Relaxed structures from a DFT study of the step PH3(g) → PH2* + H* (at the two atoms of one dimer (bare Si and bare Si)) on clean Si0.75Ge0.25(001)-2×1

They can include metastable forms, forms that only their symmetry keeps from distorting, and reference structures, such as a clean host or a free molecule. Many lattices were held, and may come from another functional. Learned potentials proposed many of the starting structures, and made any amorphous part.

A slab (27 Ge, 35 H, 1 P and 85 Si atoms), relaxed in r2SCAN+rVV10 with the first 64 atoms held:
148
Lattice="15.5313 0 0 0 15.5313 0 0 0 21" pbc="T T F"
H 13.59 0.77 4.75
H 13.59 3.112 4.75
H 9.707 4.653 4.75
H 13.59 4.653 4.75
H 9.707 6.995 4.75
H 13.59 6.995 4.75
H 1.941 8.536 4.75
H 1.941 10.878 4.75
H 1.941 0.808 4.782
H 5.824 0.808 4.782
H 9.707 0.808 4.782
H 1.941 3.074 4.782
H 5.824 3.074 4.782
H 9.707 3.074 4.782
H 1.941 4.691 4.782
H 5.824 4.691 4.782
H 1.941 6.957 4.782
H 5.824 6.957 4.782
H 5.824 8.574 4.782
H 9.707 8.574 4.782
H 13.59 8.574 4.782
H 5.824 10.84 4.782
H 9.707 10.84 4.782
H 13.59 10.84 4.782
H 1.941 12.457 4.782
H 5.824 12.457 4.782
H 9.707 12.457 4.782
H 13.59 12.457 4.782
H 1.941 14.723 4.782
H 5.824 14.723 4.782
H 9.707 14.723 4.782
H 13.59 14.723 4.782
Si 1.941 1.941 5.75
Si 5.824 1.941 5.75
Si 9.707 1.941 5.75
Ge 13.59 1.941 5.75
Si 1.941 5.824 5.75
Si 5.824 5.824 5.75
Ge 9.707 5.824 5.75
Ge 13.59 5.824 5.75
Ge 1.941 9.707 5.75
Si 5.824 9.707 5.75
Si 9.707 9.707 5.75
Si 13.59 9.707 5.75
Si 1.941 13.59 5.75
Si 5.824 13.59 5.75
Si 9.707 13.59 5.75
Si 13.59 13.59 5.75
Si 0 1.941 7.123
Ge 3.883 1.941 7.123
Si 7.766 1.941 7.123
Si 11.649 1.941 7.123
Ge 0 5.824 7.123
Si 3.883 5.824 7.123
Si 7.766 5.824 7.123
Si 11.649 5.824 7.123
Si 0 9.707 7.123
Si 3.883 9.707 7.123
Si 7.766 9.707 7.123
Si 11.649 9.707 7.123
Ge 0 13.59 7.123
Ge 3.883 13.59 7.123
Si 7.766 13.59 7.123
Si 11.649 13.59 7.123
Si 7.755 0.002 8.485
Ge 11.704 0 8.52
Si 15.514 0.029 8.503
Si 3.881 3.91 8.496
Si 7.682 3.887 8.46
Si 11.68 3.88 8.459
Si 15.481 3.851 8.498
Si 0.027 7.796 8.488
Si 3.932 7.769 8.469
Ge 7.736 7.762 8.515
Ge 11.692 7.766 8.502
Si 3.879 11.624 8.488
Si 7.739 11.645 8.464
Si 11.646 11.648 8.46
Si 15.507 11.622 8.487
Ge 3.947 15.528 8.566
Si 9.691 11.633 9.747
Si 1.929 0.01 9.794
Si 1.907 3.878 9.765
Ge 9.675 3.875 9.763
Si 1.986 7.775 9.757
Si 9.728 7.759 9.816
Si 1.921 11.649 9.766
Si 9.699 15.527 9.794
Si 13.561 3.84 9.915
Si 5.786 3.895 9.908
Si 5.799 7.766 9.942
Ge 5.807 11.668 9.947
Ge 13.568 11.656 9.942
Si 13.645 0.011 9.975
Ge 13.662 7.793 9.978
Si 5.901 15.511 9.979
Si 1.929 1.945 11.098
Si 9.689 1.917 11.135
Si 1.929 5.826 11.074
Si 9.694 5.831 11.119
Si 1.941 9.71 11.092
Si 9.694 9.71 11.088
Si 1.941 13.597 11.091
Si 9.684 13.568 11.069
Si 13.539 1.942 11.352
Ge 5.785 1.958 11.364
Ge 5.799 5.822 11.378
Ge 13.616 5.772 11.388
Ge 5.839 9.683 11.416
Si 13.609 9.733 11.417
Si 5.842 13.613 11.4
Si 13.637 13.616 11.364
Si 3.723 1.854 12.641
Si 11.526 1.85 12.633
Si 11.532 5.844 12.621
Si 3.723 5.925 12.63
Si 3.745 9.562 12.642
Si 11.544 9.663 12.597
Si 0.123 9.829 12.639
Si 7.94 9.774 12.644
Si 0.118 13.475 12.625
Si 7.893 13.483 12.623
Si 3.779 13.731 12.604
Ge 11.566 13.702 12.636
Ge 0.051 2.043 12.661
Ge 7.841 2.062 12.738
Si 0.153 5.712 12.651
Ge 7.9 5.794 12.698
Si 2.857 3.891 13.367
Si 10.622 3.854 13.425
Si 0.99 7.776 13.367
Ge 2.905 11.656 13.425
Si 10.604 11.654 13.384
Si 0.981 15.503 13.393
Si 8.773 15.517 13.379
Si 10.873 7.766 13.838
Si 8.472 7.825 13.859
Si 10.996 0.034 14.095
Si 0.653 3.912 14.129
Si 3.206 7.748 14.072
Si 8.388 11.645 14.051
Si 0.597 11.657 14.103
Ge 3.279 0.004 14.22
Ge 8.371 3.923 14.35
H 11.461 7.781 15.208
H 6.378 7.808 15.631
P 7.749 7.698 16.003
H 7.884 9.095 16.242

A slab (27 Ge, 35 H, 1 P and 85 Si atoms), relaxed in rev-vdW-DF2 with the first 64 atoms held:
148
Lattice="15.5313 0 0 0 15.5313 0 0 0 21" pbc="T T F"
H 13.59 0.77 4.75
H 13.59 3.112 4.75
H 9.707 4.653 4.75
H 13.59 4.653 4.75
H 9.707 6.995 4.75
H 13.59 6.995 4.75
H 1.941 8.536 4.75
H 1.941 10.878 4.75
H 1.941 0.808 4.782
H 5.824 0.808 4.782
H 9.707 0.808 4.782
H 1.941 3.074 4.782
H 5.824 3.074 4.782
H 9.707 3.074 4.782
H 1.941 4.691 4.782
H 5.824 4.691 4.782
H 1.941 6.957 4.782
H 5.824 6.957 4.782
H 5.824 8.574 4.782
H 9.707 8.574 4.782
H 13.59 8.574 4.782
H 5.824 10.84 4.782
H 9.707 10.84 4.782
H 13.59 10.84 4.782
H 1.941 12.457 4.782
H 5.824 12.457 4.782
H 9.707 12.457 4.782
H 13.59 12.457 4.782
H 1.941 14.723 4.782
H 5.824 14.723 4.782
H 9.707 14.723 4.782
H 13.59 14.723 4.782
Si 1.941 1.941 5.75
Si 5.824 1.941 5.75
Si 9.707 1.941 5.75
Ge 13.59 1.941 5.75
Si 1.941 5.824 5.75
Si 5.824 5.824 5.75
Ge 9.707 5.824 5.75
Ge 13.59 5.824 5.75
Ge 1.941 9.707 5.75
Si 5.824 9.707 5.75
Si 9.707 9.707 5.75
Si 13.59 9.707 5.75
Si 1.941 13.59 5.75
Si 5.824 13.59 5.75
Si 9.707 13.59 5.75
Si 13.59 13.59 5.75
Si 0 1.941 7.123
Ge 3.883 1.941 7.123
Si 7.766 1.941 7.123
Si 11.649 1.941 7.123
Ge 0 5.824 7.123
Si 3.883 5.824 7.123
Si 7.766 5.824 7.123
Si 11.649 5.824 7.123
Si 0 9.707 7.123
Si 3.883 9.707 7.123
Si 7.766 9.707 7.123
Si 11.649 9.707 7.123
Ge 0 13.59 7.123
Ge 3.883 13.59 7.123
Si 7.766 13.59 7.123
Si 11.649 13.59 7.123
Si 7.756 0.001 8.498
Si 15.512 0.036 8.521
Si 15.484 3.845 8.52
Si 3.875 3.916 8.513
Si 7.678 3.887 8.472
Si 11.682 3.88 8.468
Si 0.039 7.803 8.506
Si 3.929 7.77 8.485
Ge 7.738 7.761 8.542
Ge 11.691 7.766 8.529
Si 3.878 11.617 8.504
Si 7.747 11.645 8.477
Si 11.644 11.648 8.468
Si 15.518 11.615 8.506
Ge 11.701 0 8.55
Ge 3.948 15.527 8.606
Si 1.913 0.011 9.84
Si 1.908 3.876 9.806
Ge 9.676 3.869 9.8
Si 1.99 7.778 9.798
Si 1.929 11.646 9.805
Si 9.698 11.63 9.775
Si 9.684 15.521 9.841
Si 13.558 3.834 9.935
Si 5.782 3.899 9.925
Si 9.728 7.757 9.873
Si 13.654 0.016 10.012
Si 5.79 7.767 9.971
Ge 13.678 7.801 10.018
Ge 5.811 11.671 9.976
Ge 13.569 11.656 9.968
Si 5.919 15.506 10.016
Si 1.925 5.827 11.125
Si 9.7 9.717 11.142
Si 1.941 13.594 11.141
Si 9.679 13.556 11.118
Si 1.921 1.945 11.156
Si 9.679 1.909 11.201
Si 9.699 5.825 11.185
Si 1.946 9.713 11.153
Si 13.527 1.948 11.39
Ge 5.779 1.964 11.404
Ge 5.797 5.82 11.425
Ge 13.622 5.762 11.436
Si 5.851 13.616 11.45
Si 13.651 13.621 11.402
Ge 5.845 9.68 11.473
Si 13.616 9.742 11.474
Si 3.716 1.847 12.708
Si 11.525 1.848 12.693
Ge 0.032 2.067 12.74
Si 0.159 5.704 12.725
Si 11.539 5.843 12.696
Si 3.717 5.933 12.698
Si 3.748 9.54 12.72
Si 11.552 9.669 12.661
Si 0.124 9.845 12.71
Si 7.953 9.797 12.716
Si 0.119 13.465 12.687
Si 7.895 13.469 12.69
Si 3.786 13.746 12.655
Ge 11.577 13.723 12.7
Ge 7.826 2.084 12.837
Ge 7.901 5.786 12.79
Si 2.844 3.893 13.437
Si 0.994 7.781 13.435
Si 8.783 15.514 13.444
Si 10.622 3.853 13.521
Ge 2.902 11.656 13.504
Si 10.596 11.662 13.461
Si 0.98 15.506 13.467
Si 8.478 7.845 13.936
Si 10.885 7.773 13.917
Si 11.019 0.048 14.215
Si 3.221 7.74 14.196
Si 0.561 11.664 14.225
Si 8.364 11.651 14.183
Ge 3.306 0.001 14.346
Si 0.635 3.928 14.266
Ge 8.358 3.933 14.525
H 11.49 7.794 15.295
H 6.355 7.842 15.7
P 7.733 7.727 16.093
H 7.866 9.139 16.326

A slab (27 Ge, 35 H, 1 P and 85 Si atoms), relaxed in PBEsol with the first 64 atoms held:
148
Lattice="15.5313 0 0 0 15.5313 0 0 0 21" pbc="T T F"
H 13.59 0.77 4.75
H 13.59 3.112 4.75
H 9.707 4.653 4.75
H 13.59 4.653 4.75
H 9.707 6.995 4.75
H 13.59 6.995 4.75
H 1.941 8.536 4.75
H 1.941 10.878 4.75
H 1.941 0.808 4.782
H 5.824 0.808 4.782
H 9.707 0.808 4.782
H 1.941 3.074 4.782
H 5.824 3.074 4.782
H 9.707 3.074 4.782
H 1.941 4.691 4.782
H 5.824 4.691 4.782
H 1.941 6.957 4.782
H 5.824 6.957 4.782
H 5.824 8.574 4.782
H 9.707 8.574 4.782
H 13.59 8.574 4.782
H 5.824 10.84 4.782
H 9.707 10.84 4.782
H 13.59 10.84 4.782
H 1.941 12.457 4.782
H 5.824 12.457 4.782
H 9.707 12.457 4.782
H 13.59 12.457 4.782
H 1.941 14.723 4.782
H 5.824 14.723 4.782
H 9.707 14.723 4.782
H 13.59 14.723 4.782
Si 1.941 1.941 5.75
Si 5.824 1.941 5.75
Si 9.707 1.941 5.75
Ge 13.59 1.941 5.75
Si 1.941 5.824 5.75
Si 5.824 5.824 5.75
Ge 9.707 5.824 5.75
Ge 13.59 5.824 5.75
Ge 1.941 9.707 5.75
Si 5.824 9.707 5.75
Si 9.707 9.707 5.75
Si 13.59 9.707 5.75
Si 1.941 13.59 5.75
Si 5.824 13.59 5.75
Si 9.707 13.59 5.75
Si 13.59 13.59 5.75
Si 0 1.941 7.123
Ge 3.883 1.941 7.123
Si 7.766 1.941 7.123
Si 11.649 1.941 7.123
Ge 0 5.824 7.123
Si 3.883 5.824 7.123
Si 7.766 5.824 7.123
Si 11.649 5.824 7.123
Si 0 9.707 7.123
Si 3.883 9.707 7.123
Si 7.766 9.707 7.123
Si 11.649 9.707 7.123
Ge 0 13.59 7.123
Ge 3.883 13.59 7.123
Si 7.766 13.59 7.123
Si 11.649 13.59 7.123
Si 7.757 0.001 8.483
Ge 11.706 0 8.529
Si 15.514 0.032 8.503
Si 15.478 3.849 8.502
Si 3.877 3.913 8.497
Si 7.676 3.887 8.46
Si 11.679 3.88 8.457
Si 0.034 7.798 8.49
Si 3.936 7.769 8.47
Ge 7.737 7.762 8.521
Ge 11.698 7.766 8.511
Si 3.878 11.621 8.488
Si 7.738 11.645 8.464
Si 11.645 11.648 8.457
Si 15.507 11.62 8.489
Ge 3.951 15.528 8.579
Si 9.693 11.631 9.747
Si 1.922 0.014 9.803
Si 1.906 3.878 9.772
Ge 9.672 3.87 9.768
Si 1.991 7.778 9.763
Si 9.729 7.757 9.83
Si 1.922 11.65 9.77
Si 9.694 15.523 9.806
Si 13.557 3.839 9.914
Si 5.781 3.898 9.906
Si 5.798 7.767 9.947
Ge 5.805 11.67 9.95
Ge 13.565 11.657 9.943
Si 13.654 0.015 9.981
Ge 13.675 7.796 9.989
Si 5.914 15.509 9.986
Si 1.921 1.948 11.111
Si 1.926 5.829 11.081
Si 9.697 5.826 11.135
Si 1.942 9.714 11.104
Si 9.699 9.713 11.098
Si 1.939 13.597 11.097
Si 9.682 13.56 11.078
Si 9.681 1.912 11.154
Si 13.534 1.946 11.352
Ge 5.782 1.962 11.363
Ge 5.802 5.822 11.384
Ge 13.623 5.766 11.394
Ge 5.843 9.683 11.426
Si 13.615 9.739 11.424
Si 5.845 13.614 11.405
Si 13.645 13.618 11.362
Si 3.72 1.84 12.647
Si 11.527 1.836 12.636
Si 11.538 5.843 12.63
Si 3.722 5.943 12.633
Si 11.552 9.662 12.601
Si 0.125 9.847 12.65
Si 0.118 13.458 12.63
Si 7.892 13.464 12.628
Ge 11.574 13.724 12.641
Si 3.78 13.754 12.603
Ge 0.041 2.064 12.676
Si 0.158 5.695 12.665
Ge 7.903 5.785 12.722
Si 3.745 9.54 12.651
Si 7.947 9.796 12.655
Ge 7.829 2.083 12.765
Si 2.839 3.894 13.328
Si 1.009 7.777 13.33
Si 10.584 11.663 13.344
Si 8.787 15.519 13.335
Si 10.6 3.847 13.4
Ge 2.896 11.658 13.402
Si 1 15.505 13.354
Si 10.867 7.767 13.838
Si 8.471 7.837 13.861
Si 10.995 0.041 14.127
Si 3.21 7.744 14.111
Si 8.384 11.648 14.097
Si 0.594 11.661 14.139
Si 0.656 3.915 14.176
Ge 3.279 0.006 14.253
Ge 8.375 3.929 14.404
H 11.461 7.787 15.221
H 6.387 7.853 15.637
P 7.769 7.725 16.019
H 7.912 9.143 16.22
